DFT results

According to PBEsol + a Boltzmann size-effect model, TaIr in Pmma ((111) surface orientation, in-plane transport direction orthogonal to [01-1], no grain boundaries, purely diffuse surface scattering) (remark: not checked against measurements; its bulk resistivity comes from a calculation that missed its lab check; the lattice has imaginary phonons at 295 K in one or more functionals) has a resistivity of a 5 nm wide square wire at 295 K of 65.8 μΩ·cm, a resistivity of a 10 nm wide square wire at 295 K of 55.1 μΩ·cm and a resistivity of a 20 nm wide square wire at 295 K of 49.7 μΩ·cm. At the HSE06 ΔSCF on r2SCAN+rVV10 geometries level, a surface Hf atom (bonded to 6 O, and to N of the adsorbate; 3.2 Å below the adsorbate-free surface's top heavy atom) beside intact adsorbed SiH3(NEt2) on amorphous HfO$_2$ with a surface OH density of 6.7 nm⁻² (coverage 0.84 × 10¹⁴ cm⁻²) (remark: its lab check passed, but had no case like this; one small patch, and a learned potential made the glass; less sure for a transition metal in a compound) shows a Hf 4f7/2 chemical shift referenced to the substrate's own Hf 4f7/2 line of 0.34 eV.